First-principles data

With DFT (r2SCAN), we obtain for diniobium pentoxide (Nb₂O₅) in Pbam, #55 (remark: doubtful) a me* of 0.77 m₀. As measured, Nb2O5 (α) has an electron mass of 4 m_e (oxygen-deficient, n-type, Seebeck effect). Calculations on a (001)-oriented film of Ti₃SiC (ca. 12 Å thick, in the ordered crystal's own setting, outermost Ti sites occupied by Ta) with hybrid DFT (HSE06) yield a vacuum work function of 4.23 eV.